Computed values

PBEsol ΔSCF on HSE06 geometries run on Si3N4/GaN stack with interfaces on the polar GaN faces, N atom (bonded to 2 Si at 1.73 Å and 1 Ga at 1.94 Å; 2.6 Å from the defect's centre; 1.2 Å into the amorphous Si3N4 from the interface at the Ga face (0001) of GaN) at an N vacancy (charge 0; spin moment 1 μB; 3.4 Å into the amorphous Si3N4 from the interface at the Ga face (0001) of GaN) in a stack (remark: atoms' shifts narrowly missed their lab check; one small model of the interface; includes this model's interface dipole) finished: nitrogen 1s chemical shift excluding final-state screening, referred to the average photoemission line inside the GaN without the defect = -0.80 eV, screening contribution to the N 1s core-level shift, referenced to the average inside the GaN without the defect = 0.42 eV
r2SCAN ΔSCF on r2SCAN+rVV10 geometries run on Ru(0001), with a full layer of H in fcc hollows, N atom (in C12H31MoN4, which has no bond to the surface; bonded to 2 C and Mo) of reacted Mo(NtBu)2(NMe2)2 (turned into C12H31MoN4 (with H from the slab, with no bond to the surface)), coverage 0.63 per nm² (remark: not checked against measurements; other products may be lower) finished: initial-state part of the N 1s shift (relative to N bonded to 2 C and Mo in gaseous Mo(NtBu)2(NMe2)2, after adding the adsorbate-free surface's work function) = 2.57 eV
r2SCAN ΔSCF on r2SCAN+rVV10 geometries run on clean (100) surface of TiN, N atom (in C4H13N2Si; bonded to 2 C and Si) of the adsorbed product of the step SiH(NMe2)3 → SiH(NMe2)2* + NMe2*, coverage = 0.86/nm2 (remark: not checked against measurements; the program warned about the relaxation's electronic state; the product may have lower forms) finished: initial-state part of the N 1s shift (relative to N bonded to 2 C and Si in gaseous SiH(NMe2)3, after adding the adsorbate-free surface's work function) = -0.34 eV